one K atom on free-standing monolayer 1H-MoSe2 with a vacancy of one Mo and three of its Se neighbours (cut from the upper face), where it lands from below by r²SCAN+rVV10 (remark: this method missed its lab check) => z − z_mid, with z_mid the mid-plane of the sheet -2.90 Å
single Zn atom on freestanding 1T-PtS2 monolayer with one S vacancy in the top S layer, transition-state structure for through-plane migration across the sheet by r²SCAN+rVV10 => z − z_mid, with z_mid the mid-plane of the sheet 0.28 Å, net Bader charge of Zn 0.73 e, Zn magnetic moment (Hirshfeld) 0.00 μB, net spin moment 0.0 μB, shortest Zn-Pt distance 2.34 Å, shortest Zn-S distance 2.44 Å